{"compound": "Cd₃In₂SiO₈", "space_group": "Cm", "method": "DFT-LDA", "mean bond length between the In site and its 5 nearest neighbours [Å]": 2.079}